Computed values

formula, system, functional, remark, quadrupole coupling C_Q of ¹¹⁵In [MHz], field-gradient asymmetry η
reduced-density amorphous InGaZnO4 (ρ = 4.75 g cm⁻³), "In atom (neighbours O at 2.03, 2.04, 2.20 and 2.22 Å; nearest metal In at 3.27 Å; 2.3 Å from the defect) at an O vacancy (charge +2; the missing O was bonded to 3 In; nearest metals In at 2.2 Å, In at 2.3 Å, In at 2.6 Å, Ga at 3.3 Å and Zn at 3.7 Å)", HSE06 on r²SCAN geometries, "such values missed their lab check, which had only other elements; a learned potential made the glass; includes a lasting rearrangement of the glass", -467, 0.54